Computed values

Crystal & Space group & Case & Method & Result \\
\hline
AlZn$_4$ & #12 & - & DFT-PBEsol & density of electronic states g(E) within roughly 0.4 eV on either side of the Fermi level 0.301 states/eV per atom; shear modulus (VRH average) 16.53 GPa; VRH Young's modulus 46.60 GPa; Poisson's ratio (Voigt–Reuss–Hill average) 0.409; aggregate compressional wave velocity V$_P$ 4.054 km s⁻¹; shear sound speed (polycrystalline) 1.587 km s⁻¹ \\
Al$_4$CuCo$_2$Ru & #12 & Ir dopant on a Co site, sublattice concentration 1/8 & DFT-HSE06 & density of electronic states g(E) within roughly 0.4 eV on either side of the Fermi level 0.193 states/eV per atom \\